We ran HSE on the cubic YTiF6 (001) surface (space group Fm-3m, No. 225) (film thickness 4.1 Å) and found that its largest local spin magnetic moment μ_spin is 0.742 μ_B.
When a neutral N vacancy (next to 2 Sc and 4 Y) in YScN2 (space group Pmmm) (24-atom cell, from the pure elements) is calculated with LDA (remark: doubtful: it includes the strain energy of another functional's geometry), the defect formation enthalpy ΔH_f is 4.26 eV.
When the O_{i}[0] defect in rhombohedral Cd2Zn5S5Se2 (space group R3m, No. 160) (supercell of 42 atoms) is calculated with r²SCAN, the largest displacement magnitude among host-lattice atoms is 0.541 Å.
We ran LDA+SOC on a 2D sheet of hexagonal WTe2 (space group P-6m2, No. 187) (2L) and found that its ionization potential (IP) is 4.74 eV.
When the tetragonal RhNi2Zn3 (101) surface (space group P4/mmm, No. 123) (film thickness 5.5 Å) is calculated with AM05 (remark: doubtful: it includes the strain energy of another functional's geometry), the surface formation energy is 2.55 J/m2.
We ran GGA-PBEsol on the Sc_{Ta} defect in Heusler TaCo2Al (1 in every 8 substituted) and found that its DOS near E_F (about ±0.4 eV) is 0.538 states/eV per atom, its spin polarisation in the vicinity of the Fermi level is 16.00 %, its total spin moment per cell is 13.76 μ_B and its largest local spin magnetic moment μ_spin is 0.934 μ_B.
We ran GGA-PBEsol on the (100) surface of Ca6ZnGa (space group I4/mmm) (5.2 Å film) and found that its DOS near E_F (about ±0.2 eV) is 0.868 states/eV per atom.
We ran PBEsol+DMFT on a thin (10-11)-oriented layer of BaFe2H6 (approximately 9 Å thick, indexed in the ordered unit cell, with Cl on the outermost H sites) (remark: doubtful: the cells may differ in a second way, such as a distortion that only some of them made, so their differences needn't come from the stated change) and found that its long-time d-shell moment in the paramagnet (maximum over sites) is 2.468 μ_B and its highest instantaneous on-site magnetic moment of the d electrons is 2.640 μ_B.
We ran SevenNet-0 (machine-learned potential) on hexagonal Sc6PtSe2 (space group P-62m, No. 189) and found that its K_0 is 94 GPa.
We ran HISS on a (001) film of ZrGa2Al3 (about 12 Å thick (on the ordered crystal's own axes), with Zn for the outermost Al) and found that its DOS near E_F (about ±0.2 eV) is 0.274 states/eV per atom.
We ran r²SCAN on the orthorhombic BaPd2Al5 (010) surface (space group Immm, No. 71) (film thickness 14.6 Å) and found that its WF is 3.38 eV.
We ran PET-OMat-S (machine-learned potential) on the Ga_{Si} defect (next to 4 C) in tetragonal Si2C (space group I-4m2, No. 119) (1 in every 20 substituted) and found that its ΔE_sub is 0.09 eV.